Simulation summary

[r2SCAN+rVV10] TiTaS₄ [#12]: imaginary part of the interband dielectric function at 0.5 eV = 4.4, imaginary part of the interband dielectric function at 0.75 eV = 1.3, imaginary part of the interband dielectric function at 1 eV = 5.9, imaginary part of the interband dielectric function at 1.25 eV = 7.6, imaginary part of the interband dielectric function at 1.5 eV = 9.5, imaginary part of the interband dielectric function at 2 eV = 11
[r2SCAN] Ca2Ag4InGa3 [P-4m2]: imaginary part of the interband dielectric function at 3 eV = 5.3, imaginary part of the interband dielectric function at 5 eV = 4.6
[r2SCAN] VMoIrSi [F-43m]: imaginary part of the interband dielectric function at 3 eV = 35, imaginary part of the interband dielectric function at 5 eV = 12
[r2SCAN] CaMgPd₂ [#123]: imaginary part of the interband dielectric function at 0.5 eV = 43, imaginary part of the interband dielectric function at 0.75 eV = 42, imaginary part of the interband dielectric function at 1 eV = 20, imaginary part of the interband dielectric function at 1.25 eV = 10, imaginary part of the interband dielectric function at 1.5 eV = 7.5, imaginary part of the interband dielectric function at 2 eV = 10